Calculated properties

- intermetallic Hf3ZrMn8 in R3m: r2SCAN plasma frequency ωp 2.09 eV, rms Fermi velocity ⟨v_F²⟩^(1/2) 2.14 ×10⁵ m/s, figure of merit ρ0λ 26.0 ×10⁻¹⁶ Ω m², smallest intraband plasma frequency 2.09 eV, maximum plasma frequency 2.11 eV, resistivity–mean free path product along the best axis 25.9 ×10⁻¹⁶ Ω m²
- CaYBiSe4 in P2/m: r2SCAN+rVV10 ∂Eg/∂p -68.2 meV/GPa, calculated ∂Eg/∂(ln V) 3.03 eV, calculated volume deformation potential of the minimum direct band gap 2.26 eV, K 44.4 GPa
- Y6SnBi2Te3 in C2/m: r2SCAN+rVV10 modulus of elasticity in shear 37.3 GPa, elastic modulus 93.3 GPa, Poisson's ratio (μ) 0.25, theoretical density 6.70 g/cc, K 62.1 GPa, universal anisotropy index A^U 1.3
- ScCl (scandium chloride) in R-3m: r2SCAN+rVV10 theoretical density 2.91 g/cc